{"formula": "amorphous SiO2/HfO2 with an oxide layer of 75% W and 25% Sr", "xc": "r2SCAN", "remark": "a learned potential made the glass", "threshold shift [V]": -0.501, "added thickness [Å]": 3.91, "energy per cation from its crystalline oxide [eV]": -0.457}
{"formula": "amorphous SiO2/HfO2 with an oxide layer of 75% B and 25% Ac", "xc": "r2SCAN", "remark": "a learned potential made the glass", "threshold shift [V]": -0.301, "added thickness [Å]": 2.44, "energy per cation from its crystalline oxide [eV]": -0.208}
{"formula": "stack with a mixed oxide of tantalum (75%) and tungsten (25%) between amorphous SiO2 and amorphous HfO2", "xc": "r2SCAN", "remark": "a learned potential made the glass", "threshold shift [V]": -0.271, "added thickness [Å]": 3.59, "energy per cation from its crystalline oxide [eV]": 0.183}
{"formula": "stack with a mixed oxide of scandium (75%) and cesium (25%) between amorphous SiO2 and amorphous HfO2", "xc": "r2SCAN", "remark": "a learned potential made the glass", "threshold shift [V]": -0.536, "added thickness [Å]": 2.58, "energy per cation from its crystalline oxide [eV]": -0.373}